First-principles data

Compound  Space group  Theory  Result
(10-1)-oriented FeCoSn₂ surface  P2/m, #10  PBEsol  E_surf 1.33 J m-2
Sr₂PtAs₂  C2/m, #12  PBEsol  smallest principal value of the phonon-limited resistivity tensor at 300 K 37.91 micro-ohm cm; resistivity anisotropy ρ_max/ρ_min 19.15; electron-phonon resistivity at 77 K in the Ziman approximation 19.56 micro-ohm cm; relative temperature coefficient of the electron-phonon resistivity, d(ln ρ)/dT, at 300 K 0.343 % per K; τ_Drude(300 K) 8.1 fs; plasma frequency (PBEsol) 2.58 eV
Ag₂BeSiSe₄  I-4, #82  r2SCAN  G 19 GPa; Young's modulus E 52 GPa
rock salt YBi  Fm-3m, #225  derived from Eliashberg theory (on r2SCAN's linear response, with PBEsol's spin-orbit correction)  thermodynamic critical field Hc at 0 K 0 mT